Computed values

## orthorhombic AuI4Li3 [Amm2, No. 38]
DFT-PBEsol results
calculated direct band gap: 1.587 eV